Simulation summary

InTeSe3 (P21/m) by r2SCAN+rVV10 → ΔH_f -0.28 eV per atom